{"compound": "MnFe4Ni5", "space_group": "P4/m", "method": "PBEsol", "DOS within ~0.2 eV of EF [states/eV per atom]": 0.941, "spin polarization around the Fermi energy [%]": 10.87, "highest spin moment of any atom [Bohr magnetons]": 2.510}
{"compound": "Hf3Pd2In3", "space_group": "P-62m", "system": "(10-10) surface, 6.4 Å film", "method": "r2SCAN", "surface energy [J/m^2]": 1.8}